DFT results

1. As1 In2 Se6 V1 [P-1]: r2SCAN+rVV10 (remark: the magnetic order is undecided) highest magnetic moment on any atom 1.90 μB, spontaneous magnetization 0.10 T, magnitude of the spin polarization at the Fermi level 100 %, FM stabilisation energy against the most favourable competing order 0.0 meV per magnetic atom
2. Cu2SiO5 [P-1]: r2SCAN meta-GGA (remark: the magnetic order is undecided) highest magnetic moment on any atom 0.57 μB, spontaneous magnetization 0.00 T, magnitude of the spin polarization at the Fermi level 46 %, FM stabilisation energy against the most favourable competing order 0.0 meV per magnetic atom
3. Fe1 I1 Mn1 Se2 [C2/m]: r2SCAN+rVV10 highest magnetic moment on any atom 4.35 μB, spontaneous magnetization 0.00 T, FM stabilisation energy against the most favourable competing order -245 meV per magnetic atom
4. Mn1 Ni1 Y2 [Pmc21]: r2SCAN meta-GGA highest magnetic moment on any atom 3.50 μB, spontaneous magnetization 0.00 T, magnitude of the spin polarization at the Fermi level 0.00 %, FM stabilisation energy against the most favourable competing order -65 meV per magnetic atom
5. CaYTiNbO6 [Cc]: r2SCAN meta-GGA highest magnetic moment on any atom 0.59 μB, spontaneous magnetization 0.20 T, magnitude of the spin polarization at the Fermi level 100 %, FM stabilisation energy against the most favourable competing order 12 meV per magnetic atom
6. Ga1 Ti2 V1 [P4/mmm]: r2SCAN meta-GGA highest magnetic moment on any atom 1.76 μB, spontaneous magnetization 0.31 T, magnitude of the spin polarization at the Fermi level 56 %, FM stabilisation energy against the most favourable competing order 11 meV per magnetic atom
7. divanadium phosphide [Pnnm]: r2SCAN meta-GGA highest magnetic moment on any atom 0.82 μB, spontaneous magnetization 0.00 T, magnitude of the spin polarization at the Fermi level 0.00 %
8. Ba1 Fe1 Te3 [P21/c]: r2SCAN meta-GGA highest magnetic moment on any atom 2.56 μB, spontaneous magnetization 0.00 T, magnitude of the spin polarization at the Fermi level 0.00 %, FM stabilisation energy against the most favourable competing order -42 meV per magnetic atom